Simulation summary

## O-covered Ir(111) (0.25 ML, fcc sites, 2×2), surface Ir atom (bonded to 9 Ir, and to O of the adsorbate; 1.2 Å below the adsorbate-free surface's top heavy atom) beside intact adsorbed iPrOH, adsorbate coverage of 0.98 per nm²
r²SCAN ΔSCF on r²SCAN+rVV10 geometries results
core-level Ir 4f7/2 binding energy (from the Fermi level, calibrated to one measured line): 60.49 eV
core-level Ir 4f7/2 binding-energy shift (relative to the substrate's own line): -0.32 eV
initial-state part of the Ir 4f7/2 shift (relative to the substrate's own line): -0.34 eV
final-state (screening) part of the Ir 4f7/2 shift (relative to the substrate's own line): 0.02 eV